Computed values

crystal & system & theory & remark & result \\
\hline
the reaction SiCl3I* → SiCl2I* + Cl* on Si-terminated C49-TiSi2(021) (axes a < c < b) & - & RPBE//rev-vdW-DF2 & - & transition-state energy relative to the gas-phase reactant 1.12 eV \\
reaction Ru(C6H6)(chd)* → Ru(cyclo[CCHCHCHCHCH])(chd)* + H* on Ru(0001) precovered with 7.5 H per nm² & 1.59 nm² cell, chd: 1,3-cyclohexadiene & r2SCAN+rVV10//rev-vdW-DF2 & the same calculation in rev-vdW-DF2 missed its lab check on clean surfaces' barriers; any barrier to entering the layer is left out & transition-state energy relative to the gas-phase reactant -1.09 eV \\
reaction Rh(acac)(cod)* → Rh(CH3C(O)CHC(CH2)O)(cod)* + H* on Rh(111) & acac: acetylacetonate, cod: 1,5-cyclooctadiene & RPBE//rev-vdW-DF2 & - & transition-state energy relative to the gas-phase reactant 1.06 eV \\
MoCl$_{5}$* → MoCl$_{4}$* + Cl* on Mo(110) precovered with 3.6 C$_{2}$H$_{5}$/nm² & 1.12 nm² cell & optB88-vdW//rev-vdW-DF2 & the same calculation in rev-vdW-DF2 missed its lab check on clean surfaces' barriers; only an estimate, as no saddle converged; further bonds break past the saddle & transition-state energy relative to the gas-phase reactant -5.65 eV \\
the reaction AlH3(N(CH3)3)* → AlH2(N(CH3)3)* + H* on Al-terminated θ-CuAl2(001) precovered with 21.9 Cu per nm² & 1.46 nm² cell & r2SCAN+rVV10//rev-vdW-DF2 & the same calculation in rev-vdW-DF2 missed its lab check on clean surfaces' barriers; the layer has a lower arrangement that the search missed; the barrier may be far too high, as the path may not begin at the reactant's lowest pose; the surface itself rearranges; counts from the reactant's rearranged layer; the top may be too high, as its layer is in a higher form than the reactant's; the layer is metastable; the top lies below the separated reactants or products & transition-state energy relative to the gas-phase reactant -3.25 eV; ΔE$_{a}$,app (covered − clean), with gas-phase reference states -1.89 eV \\
AlH(CH$_{3}$)Cl(ads) → AlHCl(ads) + CH$_{3}$(ads) on mixed-terminated (Al/Ir) IrAl(110) & - & rev-vdW-DF2 & this method missed its lab check & transition-state energy relative to the gas-phase reactant -2.25 eV \\
surface reaction CH$_{3}$CH$_{2}$CH$_{3}$* → CH$_{3}$CH$_{2}$CH$_{2}$* + H* on the Ni-terminated δ-Ni$_{2}$Si(100) surface (axes b < a < c) & - & RPBE//rev-vdW-DF2 & - & transition-state energy relative to the gas-phase reactant 1.08 eV \\
elementary step H$_{2}$O* → OH* + H* on F-covered Ir(111) with 13.6 preadsorbed F atoms per nm² & 1.03 nm² cell & r2SCAN+rVV10//rev-vdW-DF2 & the same calculation in rev-vdW-DF2 missed its lab check on clean surfaces' barriers; any barrier to entering the layer is left out & transition-state energy relative to the gas-phase reactant -0.20 eV \\